Computed values

With r²SCAN+rVV10, we obtain for substitutional Al on the B site in Tl3BS3 in P21/m (1 of 4 replaced) a substitution energy E_sub of -0.86 eV.